Computed values

Task: estimate the OFR2 result for neutral V_Ag in ZrPd2Ag (space group P4/mmm) (32-atom cell, from the pure elements) (remark: doubtful: it includes the strain energy of another functional's geometry).
Answer: energy of formation 1.14 eV

Task: estimate the DFT-LDA result for a neutral Sn-on-Ge antisite (next to 5 S and 1 Se) in Sn8Ge2S9Se (space group P1) (40-atom cell, from the pure elements) (remark: doubtful: it includes the strain energy of another functional's geometry).
Answer: energy of formation -0.45 eV

Q: What does vdW-DF3-opt2 give for neutral Ga_Al in In2GaAl2N5 (space group I-4m2) (50-atom cell, from the pure elements) (remark: doubtful: it includes the strain energy of another functional's geometry)?
A: The energy of formation is 1.97 eV.

Task: estimate the DFT (PBEsol) result for neutral Sc_Ni in ScZrNi2 (space group Fm-3m) (32-atom cell, from the pure elements) (remark: doubtful).
Answer: energy of formation 2.33 eV

Q: What does DFT (PBEsol) give for neutral V_Mn in MnFeGe (space group P-62m) (27-atom cell, from the pure elements)?
A: The energy of formation is 1.33 eV.

Q: What does r²SCAN+D4 give for a neutral As vacancy (next to 3 Cu) in Sr2AgCuAs2 (space group P-6m2) (24-atom cell, from the pure elements)?
A: The energy of formation is 4.12 eV.

Task: estimate the HSE06 hybrid DFT result for neutral Sb_i in InGaAl2Sb4 (space group P-42m) (32-atom cell, from the pure elements) (remark: doubtful: it includes the strain energy of another functional's geometry).
Answer: energy of formation 0.96 eV

Task: estimate the vdW-DF-cx result for neutral V_Al (site 4 of 5) in La2AgAl7 (space group P4mm) (40-atom cell, from the pure elements) (remark: doubtful: it includes the strain energy of another functional's geometry).
Answer: energy of formation 1.03 eV

Task: estimate the MACE-MPA-0 (machine-learned potential) result for a neutral Pd interstitial in Sr2Ca6IrPd (space group Fm-3m) (30-atom cell, from the pure elements).
Answer: energy of formation -0.94 eV

Q: What does r²SCAN+D3(BJ)-ATM give for neutral V_Zr (site 1 of 2) in Lu4Zr3O12 (space group P-1) (38-atom cell, from the pure elements) (remark: doubtful: it includes the strain energy of another functional's geometry)?
A: The energy of formation is 16.91 eV.

Q: What does DFT (PBEsol) give for a neutral Mg-on-Cu antisite in CaMg2Cu2 (space group C2/m) (45-atom cell, from the pure elements)?
A: The energy of formation is 0.69 eV.

Task: estimate the HSE06 hybrid DFT result for a neutral O interstitial in Y3Zn (space group P4/mmm) (32-atom cell, Y-rich) (remark: doubtful: it includes the strain energy of another functional's geometry).
Answer: energy of formation -5.85 eV

Task: estimate the HSE06 hybrid DFT result for neutral V_W (site 2 of 8) in Ta3NbW8 (space group P3m1) (36-atom cell, from the pure elements) (remark: doubtful: it includes the strain energy of another functional's geometry).
Answer: energy of formation 5.32 eV

Task: estimate the MACE-MPA-0 (machine-learned potential) result for a neutral Ge-on-Sn antisite (next to 1 Ge, 2 Si and 1 Sn) in Sn5SiGe6 (space group P1) (24-atom cell, from the pure elements).
Answer: energy of formation -0.04 eV

Task: estimate the OFR2 result for a neutral Y vacancy (next to 4 Ca and 8 Y) in CaMgY2 (space group P4mm) (32-atom cell, from the pure elements) (remark: doubtful: it includes the strain energy of another functional's geometry).
Answer: energy of formation 1.94 eV

Q: What does r²SCAN+rVV10 give for neutral Mg_Pd (site 5 of 5) in Mg3Pd12Al (space group P4/mmm) (32-atom cell, from the pure elements)?
A: The energy of formation is -0.97 eV.